Calculated properties

crystal, symmetry, system, functional, computed band-gap energy [eV], measured
monoclinic Ca2SnPtO6, "C2/m, #12", -, r²SCAN+rVV10, 1.77, -
triclinic KBiIn2I5Cl, "P1, #1", -, DFT (LDA), 2.10, -
ferroelectric orthorhombic hafnium oxide, -, under biaxial strain of -2% in the (001) plane, DFT-PBEsol, 4.33, unstrained HfO2 (phase not stated): band gap 5.65 eV (indirect)
trigonal NaKTa2S4, "P-3m1, #164", -, TASK, 1.39, -